Calculated properties

crystal  symmetry  theory  result
PrPt2  Fd-3m  r2SCAN meta-GGA  average QTAIM atomic volume of Pr 18.6 Å^3; average QTAIM atomic volume of Pt 20.2 Å^3
Th2PON  P3m1  r2SCAN meta-GGA  nearest-neighbour Th–N distance 2.35 angstrom; nearest-neighbour Th–O distance 2.41 angstrom; nearest-neighbour Th–P distance 2.97 angstrom
TaNb2Sb  Ama2  r2SCAN meta-GGA  elastic stiffness C44 125 GPa; elastic stiffness C55 73.0 GPa; elastic stiffness C66 72.9 GPa
Sc4TaCo5  P4/mmm  r2SCAN meta-GGA  net magnetization 0.0 μ_B/atom